Relaxed structures from a DFT study of these cases:
- N on O's site with added F near the interface of amorphous Al2O3 on amorphous InGaZnO4
- N on O's site near the interface of amorphous Al2O3 on amorphous InGaZnO4

They can include metastable forms and reference structures, such as a clean host or a free molecule. Learned potentials proposed many of the starting structures, and made any amorphous part.

A periodic cell (Al52FGa20In20NO157Zn20, charge +1, net moment 1 μB), relaxed in r2SCAN:
271
Lattice="11 0 0 0 11 0 0 0 25.6374" pbc="T T T"
Ga 8.257 3.657 0.284
O 7.554 9.46 0.257
O 0.251 9.896 0.262
In 2.516 3.893 0.473
Zn 3.524 0.491 0.625
O 5.622 7.16 0.594
Zn 6.876 0.225 0.694
O 8.967 5.271 0.925
Ga 5.716 5.274 0.953
In 10.922 6.117 1.09
In 3.505 7.466 1.104
O 1.354 7.695 1.132
In 9.391 9.066 1.105
O 5.903 3.14 1.185
O 3.872 5.253 1.442
O 3.008 2.152 1.536
O 3.33 9.762 1.513
O 8.968 2.618 1.645
O 0.313 0.924 1.743
Zn 10.885 2.844 1.688
Zn 1.46 9.639 1.873
O 0.824 4.459 2.16
O 5.795 0.249 2.351
O 9.658 7.451 2.501
Ga 5.782 2.063 2.646
O 6.411 5.508 2.709
O 8.757 10.432 2.674
Zn 8.448 5.697 2.765
Ga 10.344 0.237 3.15
O 4.219 7.675 3.065
Ga 2.81 1.962 3.334
Zn 4.522 4.642 3.36
In 4.31 9.867 3.386
O 0.419 9.68 3.543
Zn 8.774 2.809 3.56
O 4.495 2.707 3.795
O 1.143 6.722 3.789
Ga 10.769 7.908 3.941
O 2.869 0.285 3.995
O 7.05 2.034 4.031
Ga 1.184 4.843 3.959
In 6.04 7.179 4.023
O 9.233 4.572 4.136
O 1.573 2.9 4.264
O 9.968 1.47 4.409
O 3.045 5.119 4.504
O 6.01 9.286 4.528
In 7.493 10.849 4.471
Zn 2.958 7.111 4.586
O 7.809 6.898 5.045
F 5.806 4.504 5.143
Zn 1.664 10.189 5.069
O 3.117 8.944 5.213
Zn 0.035 2.579 5.612
Ga 6.022 2.389 5.672
O 10.555 7.91 5.728
O 0.627 4.616 5.817
O 4.837 6.862 5.75
In 8.231 5.019 5.886
O 8.899 10.135 5.855
O 6.376 0.608 6.118
In 2.7 3.775 6.098
In 4.802 8.792 6.477
O 4.348 2.476 6.57
O 7.345 3.328 6.641
Zn 0.129 6.264 6.629
In 8.637 8.178 6.58
Zn 5.268 5.438 6.926
O 0.993 10.447 6.862
O 1.556 2.249 7.013
O 9.879 2.235 7.234
In 9.963 0.113 7.362
Zn 2.729 0.744 7.357
O 9.245 6.134 7.383
O 6.78 8.799 7.523
O 1.53 7.149 7.634
O 4.142 10.439 7.677
O 3.658 4.67 7.831
Ga 0.974 8.855 7.881
In 6.339 10.903 8.1
Ga 4.388 2.879 8.421
N 6.477 5.675 8.421
O 10.154 8.935 8.425
In 8.066 2.636 8.47
O 4.285 7.802 8.568
O 8.33 0.334 8.728
In 0.37 2.831 8.698
Zn 2.9 6.343 8.698
O 6.004 1.924 8.778
O 7.246 4.812 9.078
O 3.11 1.665 9.208
Zn 9.198 5.635 9.292
In 6.306 7.678 9.312
Ga 3.804 9.449 9.334
O 1.97 9.544 9.326
O 10.955 0.863 9.449
O 9.613 3.73 9.544
O 1.615 3.971 9.921
O 5.567 9.845 9.918
Zn 1.681 0.247 10.087
Ga 9.866 8.143 10.091
O 8.173 7.348 10.204
O 4.601 3.518 10.256
O 10.709 6.543 10.355
In 9.307 0.382 10.674
Zn 5.974 2.093 10.732
O 2.97 6.412 10.714
O 7.905 1.96 10.79
Ga 2.795 2.81 10.801
Ga 4.281 5.104 11.091
O 5.556 6.384 11.295
O 9.821 9.488 11.364
In 1.126 5.435 11.47
O 2.027 1.356 11.595
In 9.159 3.322 11.633
O 3.406 9.389 11.607
Ga 4.28 7.68 11.948
Zn 5.248 10.371 11.894
Zn 7.573 6.605 11.959
O 3.11 4.162 12.243
O 5.255 1.22 12.255
O 10.959 3.828 12.277
O 8.005 4.812 12.435
O 5.85 8.617 12.397
O 10.055 1.128 12.616
Ga 0.88 1.294 12.994
Ga 9.848 8.95 13.146
Ga 2.356 9.204 13.218
O 8.326 7.853 13.336
O 0.613 8.308 13.308
O 3.28 7.451 13.445
O 0.913 5.625 13.625
Ga 6.016 1.912 13.756
O 5.79 3.778 13.828
O 1.528 10.793 13.846
O 7.827 2.316 13.893
Zn 3.922 4.238 13.961
Al 7.664 4.17 14.05
Ga 6.753 8.666 13.984
Al 0.102 4.118 14.071
O 1.016 2.588 14.248
O 6.585 10.461 14.239
Al 0.748 7.057 14.565
O 9.582 9.99 14.627
In 9.247 1.056 14.785
O 9.446 4.109 14.808
O 3.171 9.337 15.03
O 7.357 5.638 15.059
O 4.095 5.777 15.328
Al 3.669 7.612 15.287
O 5.725 7.713 15.326
O 5.381 1.524 15.49
O 10.263 7.293 15.487
Al 1.978 10.501 15.597
O 3.131 3.497 15.7
O 1.993 6.911 15.758
Al 6.285 0.034 15.852
Al 5.769 5.845 15.891
Al 8.713 6.504 15.886
Al 1.336 2.56 16.032
O 0.717 4.339 16.016
Al 2.413 5.173 16.093
Al 9.877 9.008 16.112
O 2.239 1.078 16.264
O 10.491 1.994 16.322
O 8.221 8.232 16.332
O 0.533 9.703 16.345
O 7.941 0.362 16.375
Al 4.62 2.83 16.461
Al 9.759 3.667 16.629
O 5.719 4.197 16.754
O 5.573 9.804 16.866
Al 6.566 8.265 16.991
O 8.054 2.933 17.224
O 8.926 5.263 17.167
O 3.943 7.728 17.297
O 6.591 6.438 17.45
Al 7.262 4.475 17.602
O 2.757 10.248 17.671
O 2.522 5.266 17.849
Al 7.923 1.3 17.855
Al 4.196 9.361 17.857
O 4.244 2.046 17.958
O 1.515 2.647 18.012
Al 2.616 1.113 18.13
Al 1.018 9.649 18.058
Al 2.733 6.939 18.346
O 10.314 3.581 18.455
O 10.171 9.161 18.475
O 6.471 0.648 18.639
Al 1.151 4.37 18.643
O 1.377 8.021 18.576
Al 10.899 1.88 18.712
O 6.805 8.567 18.749
O 0.876 0.273 18.805
O 9.348 0.928 18.808
O 0.119 5.813 18.861
Al 9.457 5.113 19.213
Al 7.219 6.845 19.196
O 7.484 4.802 19.332
Al 10.699 7.501 19.276
O 8.956 6.898 19.376
Al 5.091 1.584 19.483
O 4.558 9.386 19.634
Al 9.475 10.357 19.626
Al 6.379 10.029 19.8
O 3.318 0.936 19.883
O 3.462 6.777 19.95
O 1.876 4.282 20.336
O 5.985 2.853 20.447
O 5.955 6.437 20.38
O 0.466 1.965 20.452
O 7.994 10.262 20.504
Al 0.985 0.23 20.706
Al 6.156 4.663 20.786
Al 4.844 7.806 20.761
O 2.075 9.787 20.831
O 5.553 0.402 20.87
O 9.795 4.727 20.925
Al 3.752 10.518 20.939
O 0.122 7.512 21
O 10.46 10.375 21.044
Al 2.955 5.51 21.063
O 6.205 8.837 21.45
Al 1.312 3.043 21.491
O 4.374 4.593 21.628
Al 6.588 1.695 21.807
Al 0.057 5.814 21.822
Al 1.673 8.203 21.777
O 3.61 8.266 22.022
Al 7.606 9.652 22.123
O 8.263 2.339 22.203
O 1.826 6.303 22.162
O 7.204 4.864 22.281
Al 8.886 4.192 22.371
O 0.992 0.502 22.504
O 2.692 2.486 22.513
O 0.427 3.995 22.642
O 3.857 10.957 22.747
Al 10.613 10.252 22.85
Al 4.144 3.404 22.928
O 6.989 0.123 23.002
O 9.061 9.08 22.963
O 5.6 2.415 23.121
O 9.772 5.954 23.078
Al 2.453 0.871 23.3
O 0.779 8.892 23.275
O 5.021 6.428 23.565
Al 4.128 7.891 23.649
Al 6.58 5.759 23.68
Al 5.344 10.823 23.717
Al 8.683 1.69 23.822
Al 9.258 7.471 23.758
O 9.988 0.513 24.157
O 9.294 3.513 24.163
O 7.561 7.166 24.196
O 5.345 9.122 24.238
Al 0.069 3.913 24.334
O 4.06 3.5 24.699
O 2.802 7.987 24.77
O 2.096 0.519 24.943
Al 5.698 2.615 25.023
O 6.654 4.57 25.046
Al 1.025 8.402 25.017
O 7.494 1.921 25.14
O 5.178 0.794 25.205
O 1.016 5.126 25.179
O 10.252 7.67 25.213
Al 6.533 8.222 25.198
O 0.521 2.564 25.372
Al 0.401 0.727 25.517

A periodic cell (Al52FGa20In20NO157Zn20, charge +2), relaxed in r2SCAN:
271
Lattice="11 0 0 0 11 0 0 0 25.6374" pbc="T T T"
Ga 8.268 3.651 0.263
O 7.549 9.462 0.264
O 0.248 9.891 0.262
In 2.522 3.896 0.466
Zn 3.506 0.499 0.612
O 5.628 7.17 0.611
Zn 6.879 0.228 0.711
O 8.978 5.263 0.913
Ga 5.725 5.28 0.953
In 10.929 6.114 1.078
In 3.513 7.479 1.103
O 1.359 7.695 1.139
In 9.389 9.062 1.093
O 5.901 3.141 1.192
O 3.877 5.258 1.444
O 2.999 2.152 1.538
O 3.34 9.783 1.533
O 8.981 2.609 1.627
O 0.323 0.92 1.739
Zn 10.901 2.844 1.666
Zn 1.463 9.643 1.864
O 0.832 4.46 2.164
O 5.87 0.258 2.432
O 9.652 7.45 2.499
Ga 5.803 2.088 2.667
O 6.419 5.516 2.714
Zn 8.447 5.699 2.737
O 8.765 10.427 2.676
Ga 10.351 0.234 3.14
O 4.216 7.688 3.075
Ga 2.816 1.962 3.336
Zn 4.491 4.647 3.336
In 4.317 9.878 3.405
Zn 8.807 2.808 3.528
O 0.427 9.678 3.548
O 4.492 2.721 3.794
O 1.131 6.719 3.82
Ga 10.761 7.914 3.933
O 2.887 0.298 4.032
Ga 1.175 4.841 3.964
In 6.043 7.189 4.018
O 7.07 2.106 4.059
O 9.283 4.577 4.1
O 1.586 2.906 4.278
O 9.976 1.464 4.407
In 7.475 10.87 4.44
O 3.042 5.128 4.521
Zn 2.95 7.12 4.582
O 6.004 9.29 4.572
F 5.809 4.497 5.144
O 7.797 6.875 5.065
Zn 1.664 10.186 5.065
O 3.108 8.938 5.245
Zn 0.061 2.552 5.601
Ga 6.044 2.437 5.687
O 10.534 7.91 5.728
O 0.62 4.612 5.841
In 8.309 4.997 5.848
O 4.845 6.869 5.753
O 8.878 10.136 5.842
O 6.431 0.663 6.131
In 2.708 3.778 6.104
In 4.782 8.777 6.513
O 4.36 2.491 6.576
Zn 0.15 6.287 6.601
In 8.614 8.184 6.559
O 7.301 3.436 6.742
Zn 5.272 5.429 6.878
O 1.002 10.447 6.869
O 1.56 2.256 7.024
O 9.873 2.217 7.219
In 9.966 0.085 7.344
Zn 2.718 0.728 7.366
O 9.211 6.135 7.402
O 1.542 7.152 7.643
O 6.782 8.782 7.551
O 4.148 10.436 7.714
O 3.717 4.691 7.851
Ga 0.992 8.859 7.898
In 6.331 10.9 8.08
Ga 4.392 2.862 8.426
O 10.172 8.946 8.438
In 8.089 2.533 8.45
N 6.441 5.718 8.479
O 4.315 7.817 8.637
O 8.335 0.297 8.722
In 0.347 2.851 8.685
Zn 2.914 6.363 8.722
O 6.01 1.915 8.783
O 6.973 4.857 9.15
O 3.11 1.668 9.209
Zn 9.43 5.689 9.278
O 1.97 9.56 9.343
O 10.936 0.894 9.449
In 6.337 7.818 9.425
Ga 3.809 9.468 9.409
O 9.527 3.784 9.5
O 1.592 3.983 9.91
O 5.607 9.884 9.946
Zn 1.658 0.266 10.079
Ga 9.889 8.175 10.111
O 8.225 7.285 10.18
O 4.607 3.51 10.261
O 10.809 6.609 10.357
In 9.308 0.375 10.683
Zn 5.968 2.049 10.732
O 7.914 1.962 10.748
O 2.991 6.403 10.731
Ga 2.779 2.815 10.79
Ga 4.291 5.085 11.121
O 5.578 6.362 11.268
O 9.801 9.493 11.393
In 1.162 5.447 11.51
O 2.011 1.366 11.585
In 9.157 3.304 11.64
O 3.452 9.376 11.591
Ga 4.303 7.658 11.948
Zn 7.602 6.596 11.971
Zn 5.297 10.354 11.984
O 3.095 4.154 12.244
O 5.249 1.215 12.261
O 10.947 3.862 12.265
O 7.996 4.797 12.417
O 5.903 8.569 12.366
O 10.049 1.148 12.606
Ga 0.88 1.291 12.996
Ga 9.858 8.954 13.186
Ga 2.365 9.191 13.211
O 8.349 7.838 13.341
O 0.617 8.302 13.314
O 3.294 7.445 13.435
O 0.914 5.632 13.645
Ga 5.996 1.946 13.75
O 5.777 3.803 13.802
O 1.536 10.786 13.824
O 7.814 2.318 13.867
Zn 3.902 4.236 13.973
Al 7.664 4.175 14.043
Ga 6.769 8.629 13.995
Al 0.095 4.122 14.075
O 1.014 2.595 14.235
O 6.539 10.425 14.207
Al 0.734 7.065 14.591
O 9.574 9.996 14.657
In 9.233 1.065 14.79
O 9.435 4.097 14.796
O 7.353 5.646 15.042
O 3.18 9.336 15.009
O 4.086 5.773 15.326
Al 3.672 7.61 15.292
O 5.712 7.702 15.317
O 5.362 1.523 15.468
O 10.254 7.302 15.514
Al 1.988 10.5 15.584
O 3.121 3.496 15.698
Al 6.257 0.022 15.821
O 1.994 6.917 15.762
Al 5.765 5.835 15.883
Al 8.699 6.512 15.894
Al 1.329 2.559 16.026
O 0.708 4.338 16.007
Al 2.404 5.174 16.094
O 2.238 1.079 16.249
Al 9.871 9.018 16.171
O 7.906 0.367 16.349
O 10.485 1.993 16.306
O 8.195 8.239 16.314
O 0.55 9.696 16.324
Al 4.609 2.824 16.459
Al 9.749 3.662 16.627
O 5.719 4.186 16.735
O 5.563 9.8 16.854
Al 6.548 8.259 16.99
O 8.046 2.925 17.216
O 8.915 5.255 17.157
O 3.941 7.728 17.297
O 6.584 6.43 17.44
Al 7.254 4.465 17.6
O 2.761 10.249 17.657
Al 7.905 1.29 17.842
O 2.516 5.263 17.848
Al 4.196 9.361 17.862
O 4.24 2.041 17.954
O 1.507 2.641 18.001
Al 1.029 9.648 18.035
Al 2.612 1.111 18.124
Al 2.729 6.938 18.346
O 10.305 3.572 18.448
O 10.147 9.155 18.403
O 6.461 0.639 18.639
Al 1.147 4.363 18.642
O 1.368 8.022 18.569
Al 10.89 1.872 18.706
O 6.792 8.56 18.744
O 0.871 0.263 18.792
O 9.341 0.913 18.78
O 0.112 5.804 18.847
Al 9.45 5.107 19.208
Al 7.212 6.838 19.192
O 7.478 4.8 19.328
Al 10.696 7.49 19.259
O 8.952 6.897 19.359
Al 5.085 1.579 19.483
O 4.553 9.384 19.635
Al 9.469 10.343 19.6
Al 6.375 10.024 19.8
O 3.313 0.931 19.878
O 3.455 6.774 19.949
O 1.873 4.274 20.332
O 0.461 1.955 20.442
O 5.975 2.851 20.446
O 5.949 6.432 20.378
O 7.995 10.253 20.494
Al 0.984 0.218 20.691
Al 6.147 4.66 20.788
Al 4.84 7.802 20.76
O 2.079 9.781 20.827
O 5.55 0.399 20.871
O 9.787 4.726 20.919
Al 3.752 10.516 20.941
O 0.119 7.507 20.984
O 10.463 10.35 21.015
Al 2.95 5.504 21.063
O 6.202 8.835 21.447
Al 1.307 3.033 21.483
O 4.369 4.591 21.637
Al 6.582 1.693 21.803
Al 0.051 5.81 21.814
Al 1.671 8.195 21.768
O 3.608 8.258 22.022
Al 7.605 9.648 22.117
O 8.256 2.336 22.196
O 1.818 6.299 22.157
O 7.199 4.859 22.282
Al 8.881 4.185 22.365
O 0.982 0.491 22.49
O 2.685 2.479 22.512
O 0.42 3.988 22.632
Al 10.608 10.24 22.83
O 3.857 10.953 22.75
Al 4.139 3.393 22.928
O 6.996 0.123 23.003
O 9.061 9.074 22.954
O 5.592 2.398 23.126
O 9.771 5.949 23.076
Al 2.443 0.86 23.289
O 0.776 8.883 23.267
O 5.021 6.431 23.588
Al 4.129 7.896 23.649
Al 6.58 5.758 23.68
Al 5.346 10.829 23.722
Al 8.67 1.671 23.812
Al 9.259 7.466 23.754
O 9.983 0.502 24.149
O 9.292 3.505 24.156
O 7.564 7.165 24.201
O 5.346 9.126 24.238
Al 0.068 3.906 24.323
O 4.061 3.493 24.701
O 2.805 8 24.776
O 2.086 0.508 24.933
Al 5.699 2.611 25.029
Al 1.025 8.402 25.01
O 7.491 1.919 25.14
O 6.656 4.569 25.05
O 5.183 0.786 25.228
O 1.019 5.117 25.174
O 10.255 7.666 25.21
Al 6.532 8.223 25.197
O 0.521 2.558 25.363
Al 0.392 0.72 25.504

A periodic cell (Al52FGa20In20NO157Zn20, charge +2, net moment 2 μB), relaxed in r2SCAN:
271
Lattice="11 0 0 0 11 0 0 0 25.6374" pbc="T T T"
Ga 8.301 3.653 0.319
O 7.572 9.449 0.299
O 0.293 9.901 0.313
In 2.542 3.882 0.474
Zn 6.915 0.218 0.72
Zn 3.543 0.507 0.692
O 5.711 7.156 0.694
Ga 5.791 5.273 0.991
O 8.959 5.26 1.051
In 10.924 6.124 1.094
In 3.564 7.475 1.122
O 1.394 7.679 1.146
In 9.42 9.074 1.123
O 5.925 3.15 1.204
O 3.911 5.257 1.416
O 3.37 9.779 1.607
O 3.134 2.192 1.654
O 9.05 2.582 1.653
Zn 10.955 2.872 1.709
O 0.385 0.953 1.828
Zn 1.491 9.585 1.904
O 0.894 4.493 2.159
O 5.897 0.254 2.471
O 9.683 7.47 2.554
O 8.822 10.497 2.643
Ga 5.86 2.1 2.661
O 6.394 5.412 2.837
Zn 8.509 5.699 2.919
O 4.275 7.625 3.103
Ga 10.406 0.233 3.214
Zn 4.471 4.712 3.274
Ga 2.869 1.997 3.442
Zn 8.845 2.75 3.549
In 4.333 9.829 3.48
O 0.478 9.686 3.588
O 1.184 6.783 3.796
O 4.628 2.793 3.916
Ga 1.244 4.92 3.94
O 7.132 2.095 4.024
Ga 10.781 7.933 3.999
O 2.99 0.343 4.14
In 6.119 7.156 4.092
O 9.42 4.465 4.159
O 1.604 2.978 4.29
In 7.393 10.847 4.327
O 3.116 5.148 4.539
O 10.043 1.347 4.643
Zn 2.989 7.122 4.592
O 6.028 9.22 4.591
O 7.91 6.742 5.072
Zn 1.742 10.177 5.098
O 3.177 8.91 5.253
Ga 5.756 2.401 5.55
Zn 10.978 2.845 5.542
O 8.765 10.045 5.692
O 0.684 4.794 5.812
O 4.959 6.79 5.844
O 10.569 7.963 5.787
O 6.238 0.68 5.947
In 8.509 4.837 5.987
In 2.609 3.899 6.206
O 6.591 3.927 6.301
O 4.096 2.428 6.581
In 8.619 8.158 6.644
In 4.798 8.7 6.63
In 9.888 0.347 6.847
Zn 0.199 6.386 6.753
O 0.893 10.54 6.786
O 1.302 2.359 7.015
O 9.483 3.017 6.981
Zn 5.389 5.339 6.95
Zn 2.681 0.871 7.263
O 9.291 6.133 7.458
O 4.08 10.46 7.571
O 1.657 7.302 7.652
O 6.775 8.869 7.657
In 6.298 0.021 7.925
O 3.708 4.749 7.861
Ga 0.89 8.966 7.876
O 8.348 0.605 8.233
Ga 4.303 2.934 8.435
O 10.089 8.894 8.415
In 7.998 2.698 8.527
O 5.984 2.068 8.597
In 0.218 3.017 8.684
N 6.35 5.709 8.693
Zn 3.007 6.518 8.789
O 4.43 8.011 8.915
O 3.023 1.676 9.126
O 10.8 1.007 9.209
O 7.086 4.839 9.193
O 1.905 9.677 9.281
Zn 9.279 5.647 9.368
Ga 3.736 9.726 9.37
O 9.494 3.748 9.646
In 6.426 8.289 9.75
Zn 1.47 0.377 9.942
O 1.588 3.984 9.906
O 5.351 10.486 9.925
Ga 9.884 8.13 10.106
O 8.203 7.217 10.188
O 4.541 3.409 10.28
O 10.798 6.551 10.332
F 7.778 9.837 10.301
In 9.269 0.252 10.433
Zn 5.87 1.654 10.568
O 7.844 1.81 10.633
Ga 2.74 2.781 10.797
O 3.045 6.345 10.754
Ga 4.335 4.973 11.188
O 10.166 9.51 11.298
O 1.915 1.328 11.52
In 1.114 5.38 11.497
O 5.557 6.206 11.606
O 3.348 9.372 11.626
In 9.1 3.052 11.736
Zn 7.585 6.425 11.935
Ga 4.195 7.591 11.86
O 5.85 8.613 12.016
Zn 5.058 10.411 12.095
O 5.095 1.296 12.269
O 10.901 3.785 12.257
O 3.047 4.096 12.265
O 8.045 4.677 12.417
O 9.997 1.103 12.529
Ga 0.827 1.24 12.964
Ga 9.87 8.96 13.04
O 8.302 7.882 13.15
Ga 2.306 9.156 13.22
O 0.593 8.245 13.336
O 3.296 7.44 13.434
O 0.899 5.557 13.636
Ga 5.929 2.005 13.701
O 7.773 2.268 13.785
Ga 6.68 8.571 13.758
O 1.469 10.754 13.839
O 5.773 3.844 13.879
Al 0.07 4.047 14.045
Al 7.676 4.14 14.05
Zn 3.871 4.25 13.973
O 6.333 10.331 14.077
O 0.981 2.521 14.236
O 9.539 9.986 14.522
Al 0.706 6.988 14.573
In 9.226 1.067 14.753
O 9.423 3.953 14.799
O 7.4 5.632 15.023
O 3.113 9.299 15.032
O 5.729 7.68 15.213
O 4.077 5.75 15.343
Al 3.644 7.577 15.272
O 5.332 1.505 15.419
O 10.204 7.24 15.455
Al 1.926 10.465 15.598
O 3.105 3.464 15.701
Al 6.186 10.971 15.703
Al 5.783 5.799 15.825
O 1.964 6.865 15.752
Al 1.32 2.511 16.025
O 0.682 4.283 16.016
Al 8.661 6.501 15.973
Al 9.848 8.983 15.969
Al 2.382 5.132 16.104
O 7.839 0.329 16.247
O 2.227 1.035 16.263
O 10.48 1.923 16.327
O 8.22 8.256 16.326
Al 4.605 2.796 16.448
O 0.46 9.68 16.353
Al 9.763 3.604 16.632
O 5.725 4.162 16.732
O 5.533 9.782 16.808
Al 6.546 8.267 16.935
O 8.046 2.856 17.205
O 8.919 5.193 17.162
O 3.95 7.696 17.279
O 6.625 6.435 17.373
Al 7.261 4.392 17.595
O 2.723 10.2 17.674
Al 7.897 1.202 17.787
Al 4.18 9.335 17.848
O 4.25 2 17.948
O 2.505 5.228 17.855
O 1.503 2.605 18.015
Al 2.605 1.069 18.134
Al 0.972 9.602 18.075
Al 2.74 6.904 18.338
O 10.298 3.53 18.466
O 6.469 0.589 18.643
O 1.377 7.97 18.569
O 10.203 9.123 18.599
Al 10.884 1.829 18.718
Al 1.148 4.324 18.664
O 6.777 8.547 18.712
O 0.873 0.237 18.83
O 9.329 0.858 18.761
O 0.114 5.763 18.899
Al 9.447 5.07 19.221
Al 7.209 6.827 19.152
O 7.466 4.761 19.314
O 8.945 6.854 19.35
Al 10.698 7.464 19.298
Al 5.098 1.549 19.483
O 4.552 9.362 19.634
Al 9.479 10.334 19.669
Al 6.38 10.001 19.793
O 3.321 0.909 19.889
O 3.464 6.746 19.947
O 1.894 4.24 20.351
O 5.96 6.412 20.357
O 0.461 1.937 20.467
O 5.984 2.823 20.468
O 7.987 10.227 20.521
Al 0.989 0.206 20.732
Al 4.844 7.781 20.747
Al 6.165 4.642 20.784
O 5.554 0.374 20.884
O 9.779 4.709 20.945
O 2.081 9.764 20.871
O 0.114 7.488 21.028
Al 3.763 10.5 20.953
Al 2.96 5.483 21.069
O 10.447 10.398 21.101
Al 1.323 3.006 21.504
O 6.202 8.8 21.462
O 4.391 4.591 21.659
Al 6.595 1.666 21.824
Al 0.056 5.788 21.828
Al 1.676 8.173 21.794
O 3.622 8.214 22.036
Al 7.602 9.623 22.137
O 8.271 2.324 22.25
O 1.827 6.27 22.17
O 7.208 4.849 22.296
Al 8.89 4.168 22.392
O 1.013 0.487 22.544
O 2.709 2.468 22.537
O 0.423 3.956 22.651
O 3.874 10.928 22.782
Al 4.163 3.385 22.942
Al 10.624 10.247 22.887
O 6.996 0.101 23.026
O 9.066 9.074 22.997
O 9.793 5.931 23.113
O 5.615 2.388 23.152
Al 2.477 0.855 23.334
O 0.788 8.871 23.306
Al 6.605 5.744 23.701
O 5.041 6.411 23.674
Al 4.157 7.882 23.662
Al 9.285 7.462 23.773
Al 5.36 10.806 23.757
Al 8.702 1.674 23.863
O 10.016 0.51 24.219
O 9.318 3.498 24.217
O 7.592 7.147 24.223
Al 0.095 3.902 24.345
O 5.375 9.102 24.275
O 4.08 3.469 24.722
O 2.847 8.017 24.806
O 2.138 0.535 24.997
Al 5.723 2.598 25.041
Al 1.06 8.399 25.039
O 6.703 4.561 25.078
O 7.515 1.908 25.186
O 1.025 5.126 25.191
O 10.269 7.673 25.246
Al 6.568 8.201 25.228
O 5.207 0.772 25.265
O 0.583 2.571 25.413
Al 0.437 0.728 25.568
